First-principles data

1. BaCaScTiO₆ in F4̄3m, in the BaSrScTiO₆ lattice: r2SCAN mean distance to the nearest neighbour 2.152 Å, mean distance from the Ca site to its 12 nearest neighbours 2.861 Å
2. Ti₅Ga in Cmmm: PBEsol lowest optical phonon at the zone centre (negative if imaginary) 154.9 cm⁻¹